Computed values

crystal  case  method  remark  outward z-displacement of SiF₂(OH) at time 8.8 fs [Å]  outward z-displacement of SiF₂(OH) at time 19.3 fs [Å]  outward z-displacement of SiF₂(OH) at time 29.8 fs [Å]  outward z-displacement of SiF₂(OH) at time 43.3 fs [Å]  outward z-displacement of SiF₂(OH) at time 59.8 fs [Å]  outward z-displacement of SiF₂(OH) at time 85.3 fs [Å]
reconstructed OH-terminated amorphous SiO₂ surface with 4.1 HF/nm² added  recoil ejection of SiF2(OH) from the surface, COM kick to SiF₂(OH) along the outward normal, E_recoil = 15.33 eV, 1 Si-O bond to slab, group's Si at depth 2.76 Å from topmost atom, A_cell = 1.45 nm², T = 0 K, one run  r2SCAN molecular dynamics  a learned potential made the glass  0.510  1.06  1.53  2.03  2.51  3.01